According to GGA-PBE, GeSi3O8 (C2/m) (+1% biaxial strain in the (100) plane, other dimensions held) has a harmonic mean of the directional hole effective masses of 1.317 m_0 and a direction-averaged in-plane stress σ_ip (positive for tension) of 6.439 GPa.

According to PBEsol+U, a 2D sheet of ZnH2O2 (remark: doubtful) has a harmonic mean of the directional hole effective masses of 1.318 m_0.

According to PBEsol+D3(BJ), a sheet of Bi2S3 (+1% biaxial strain in its plane) has a harmonic mean of the directional hole effective masses of 0.568 m_0, an E_strained − E_unstrained of 1.291 meV/atom and an average in-plane stress (tensile positive) of 0.597 N/m.

According to SCAN, ordered Ga0.5Al1.5S3 (R3) has a harmonic mean of the directional hole effective masses of 0.668 m_0.

At the GGA-PBEsol level, Sc2GeSiO7 (Cm) (remark: doubtful) shows a harmonic mean of the directional hole effective masses of 2.946 m_0.

At the r²SCAN level, YScLa2O6 (P-3m1) (remark: doubtful) shows a harmonic mean of the directional hole effective masses of 3.517 m_0.

At the DFT-LDA level, ordered W0.5Mo0.5Se2 (P-3m1) (at 1.5 GPa) shows a harmonic mean of the directional hole effective masses of 0.933 m_0.

According to DFT-LDA, Y3Al2InN6 (P31m) has a harmonic mean of the directional hole effective masses of 2.140 m_0.

According to DFT-LDA, TaNbO5 (P2/m) (at 20 GPa) has a harmonic mean of the directional hole effective masses of 2.481 m_0.

At the GGA-PBE level, InAl2PAs2 (Imm2) shows a harmonic mean of the directional hole effective masses of 0.196 m_0.

According to GFN1-xTB (tight binding), ordered W0.5Mo0.5S0.5Se1.5 (P3m1) has a harmonic mean of the directional hole effective masses of 0.704 m_0.

At the GGA-PBE level, GeSi2 (C2/c) shows a harmonic mean of the directional hole effective masses of 0.197 m_0.

According to GGA-PBE, ordered KTa0.5Nb0.5O3 (R3m) (remark: doubtful) has a harmonic mean of the directional hole effective masses of 1.687 m_0.

According to GGA-PBEsol, ordered In0.2Al0.8Sb (Cm) (on the lattice of InGa4Sb5) has a harmonic mean of the directional hole effective masses of 0.171 m_0.

According to mBJ, rutile TiO2 (P42/mnm) (at 4.5 GPa) has a harmonic mean of the directional hole effective masses of 2.506 m_0. Measurements on TiO2 (anatase, I41/amd) at ambient pressure find a hole mass of 0.8 m_e.

At the DFT-LDA level, ordered W0.25Mo0.75O3 (Pm) (+0.75% shear strain between [010] and [100]) shows a harmonic mean of the directional hole effective masses of 1.698 m_0.